Simulation summary

HSE06 on r2SCAN geometries gives the Ga vacancy at the Ga-core Lomer dislocation in GaAs (space group F-43m) (Burgers vector 1/2⟨110⟩, line along ⟨110⟩, glide plane (001), core structure: 5/7 ring, one defect per 16.0 Å of line) (remark: the same calculation in r2SCAN missed its lab check in Si; may be much too strong, as the cell's other dislocations add to the shear; includes the potential of a charged line, which depends on the cell; the crystal between the cell's cores is strongly sheared; a neighbour fills the vacancy at the core or in the bulk) a dislocation binding energy for a Fermi level 0.28 eV above the valence band maximum, positive if attractive of 2.52 eV and a dislocation binding energy for a Fermi level 0.69 eV above the valence band maximum, positive if attractive of 1.17 eV.
r²SCAN gives gold impurity on a germanium site at a pure-edge Lomer dislocation in Ge (space group Fd-3m) (Burgers vector 1/2⟨110⟩, line along ⟨110⟩, glide plane (001), core structure: 5/7 ring, one defect per 16.1 Å of line) (remark: this method missed its lab check in Si; may be much too strong, as the cell's other dislocations add to the shear; the crystal between the cell's cores is strongly sheared) a binding energy to the dislocation in charge state -1 (positive = attractive) of 1.01 eV.
dielectric-dependent r2SCAN hybrid on r2SCAN geometries gives Pb substituting for Si at an undissociated 60° dislocation in Si (space group Fd-3m) (Burgers vector 1/2⟨110⟩, line along ⟨110⟩, glide plane (111), core structure: glide set, with a 5/7 ring and its core atoms paired along the line, one defect per 15.4 Å of line) (remark: the same calculation in r2SCAN missed its lab check) a binding energy to the dislocation in charge state 0 (positive = attractive) of 1.02 eV.
r²SCAN gives Li interstitial at the perfect screw (0°) dislocation in SiC (space group F-43m) (Burgers vector 1/2⟨110⟩, line along ⟨110⟩, core structure: glide set, reconstructed with a double period, one defect per 12.3 Å of line) (remark: this method missed its lab check in Si) a dislocation binding energy for a Fermi level 0.28 eV above the valence band maximum, positive if attractive of 0.74 eV and a dislocation binding energy for a Fermi level 1.72 eV above the valence band maximum, positive if attractive of 1.31 eV.
r²SCAN gives lithium on the gallium sublattice at a threading edge dislocation with b = 1/3⟨11-20⟩ in GaN (space group P6_3mc) (Burgers vector 1/3⟨11-20⟩, line along [0001], glide plane (1-100), core structure: 8 ring, one defect per 10.4 Å of line) (remark: this method missed its lab check in Si; the clean core has a lower form, which was corrected for) a binding energy to the dislocation in charge state -2 (positive = attractive) of 1.49 eV, a binding energy to the dislocation in charge state 0 (positive = attractive) of 2.47 eV and a binding energy to the dislocation in charge state -1 (positive = attractive) of 1.90 eV.
HSE06 on r2SCAN geometries gives In on Ga's site at the P core of the 90° Shockley partial in GaP (space group F-43m) (Burgers vector 1/6⟨112⟩, line along ⟨110⟩, glide plane (111), core structure: glide set, with the double-period reconstruction, one defect per 15.4 Å of line) (remark: the same calculation in r2SCAN missed its lab check in Si; the core shifts or is rebuilt, so it depends on the defects' spacing; includes the potential of a charged line, which depends on the cell) a defect–dislocation binding energy at midgap EF, q = -2 at the core and q = 0 in the bulk, positive for attraction of 0.45 eV.
HSE06 on r2SCAN geometries gives S on Zn's site at the S core of the 30° Shockley partial in ZnS (space group F-43m) (Burgers vector 1/6⟨112⟩, line along ⟨110⟩, glide plane (111), core structure: glide set, unreconstructed, one defect per 15.2 Å of line) (remark: the same calculation in r2SCAN missed its lab check in Si; the clean core has a lower form, which was corrected for; the core shifts or is rebuilt, so it depends on the defects' spacing) a binding energy to the dislocation in charge state 0 (positive = attractive) of 1.33 eV and a binding energy to the dislocation in charge state -2 (positive = attractive) of 0.22 eV.
r²SCAN gives Fe_In at the P core of the 30° Shockley partial dislocation in InP (space group F-43m) (Burgers vector 1/6⟨112⟩, line along ⟨110⟩, glide plane (111), core structure: glide set, with its core atoms paired along the line, one defect per 16.7 Å of line) (remark: this method missed its lab check in Si; includes the potential of a charged line, which depends on the cell) a binding energy to the dislocation in charge state -1 (positive = attractive) of 0.31 eV.
RPBE on PBEsol geometries gives Ta-site V impurity at the mixed dislocation (b = 1/2⟨111⟩, character angle 71°) in Ta (space group Im-3m) (Burgers vector b = 1/2⟨111⟩, ξ = ⟨111⟩, glide on (110), linear defect density of 1 per 8.5 Å) (remark: the same calculation in r2SCAN missed its lab check) a defect–dislocation binding energy, positive for attraction of 0.54 eV.
RPBE on PBEsol geometries gives interstitial C at the 1/2⟨110⟩ 60° dislocation in Au (space group Fm-3m) (Burgers vector 1/2⟨110⟩, line along ⟨110⟩, glide plane (111), one defect per 8.7 Å of line) (remark: the same calculation in r2SCAN missed its lab check in other metals) a defect–dislocation binding energy, positive for attraction of 0.30 eV.